hexagonal Ru (space group #194), exchange of a host Ru atom with a neighboring Ru vacancy, jump vector (1, 1, 0) in fractional coordinates, jump length 2.7 Å
functional: RPBE
remark: not checked against measurements
energy barrier: 2.17 eV